Calculated properties

H/Si(001)-(2×1) (fully covered apart from the reacting sites), band of the bend of GeH bonded to Ge and two Si (the lower in wavenumber of 2 such; one mode per cell) at the reacting site after the step H2O(g) → OH* + H* (at the two atoms of one dimer (bare Ge and bare Ge)), 2.4 nm² cell by rev-vdW-DF2 (remark: the product may have lower forms) -> harmonic wavenumber 506 cm-1
gaseous IrCl2⁻, triplet, anion of: iridium dichloride by ωB97X-D3(BJ) -> harmonic wavenumber (mode 1 of 4 in ascending order) 92 cm-1, harmonic wavenumber (mode 2 of 4 in ascending order) 92 cm-1, harmonic wavenumber (mode 3 of 4 in ascending order) 325 cm-1, harmonic wavenumber (mode 4 of 4 in ascending order) 346 cm-1
saturated AlN(10-10) with one Al–NH2 bond per topmost Al and one N–H bond per topmost N, band of the N-C stretch of CH2 bonded to C and N (mixed with the N-C stretch of CH3 bonded to N; skeletal bend at Hf bonded to five N; one mode per cell) at the reacting site after the step N-H* + Hf(NEtMe)4 → N-Hf(NEtMe)3* + HNEtMe, 0.9 nm² cell by rev-vdW-DF2 (remark: the product may have lower forms) -> harmonic wavenumber 1142 cm-1
α-cristobalite SiO2(101) surface with 4.9 single silanol groups per nm², band of the O-H stretch of weakly hydrogen-bonded OH bonded to Si (2 modes per cell) at the reacting site before the step O-H* + HfCp(NMe2)3 → O-Hf(C5H5)(NMe2)2* + HNMe2, 1.6 nm² cell by r²SCAN+rVV10 (remark: such values missed their lab check in r2SCAN+rVV10) -> harmonic wavenumber (intensity-weighted mean) 3697 cm-1, harmonic wavenumber with D in place of H 2693 cm-1
surface-hydroxylated α-Al2O3(0001) with bridge-bonded OH at an areal density of 15.3 nm⁻², band of the bend of CH bonded to two C (mixed with the bend of CH bonded to two C and Hf; the 7th highest in wavenumber of 7 such; 2 modes per cell) at the reacting site after the step O-H* + Hf(MeCp)2Me(OMe) → O-Hf(MeCp)2(OMe)* + CH4, 1.4 nm² cell by r²SCAN+rVV10 (remark: such values missed their lab check in r2SCAN+rVV10; the product may have lower forms) -> harmonic wavenumber (intensity-weighted mean) 744 cm-1
wurtzite gallium mononitride [P6_3mc, #186], substitutional Ge impurity at the Ga site neighboring a substitutional Li impurity at the Ga site (Ge_Ga–Li_Ga), charge -1, Cs symmetry, local vibrational mode: the highest of 8, mostly of atoms other than the defect's Li by r²SCAN (remark: may lie within the host's longitudinal optical band) -> harmonic wavenumber 775 cm-1, harmonic wavenumber (¹⁵N in place of ¹⁴N at an N 2.08 Å from the defect's Li) 760 cm-1
wurtzite zinc monoxide, H interstitial defect (H_i), charge +1, C3v symmetry, local vibrational mode: the 2nd highest of 3, a bend or wag of H across its bond to O, 2-fold degenerate by HSE06 at r²SCAN's lattice -> harmonic wavenumber 640 cm-1
H-passivated 4H-SiC(0001) with one H per top-layer Si atom, band of the Si-H stretch of SiH bonded to three C (the lower in wavenumber of 2 such; 2 modes per cell) at the reacting site after the step Si-H* + HfCl4 → Si-HfCl3* + HCl, 1.0 nm² cell by PBEsol (remark: the product may have lower forms) -> harmonic wavenumber (intensity-weighted mean) 1892 cm-1